We ran PBE+D3(BJ) on aluminum chloride (AlCl3) (C2/m) (-2.4% isotropic strain within the (001) plane) and found that its static dielectric constant is 5.
When layered CoLiO2 (R-3m) is calculated with DFT (PBE) (remark: doubtful), the static dielectric constant is 17.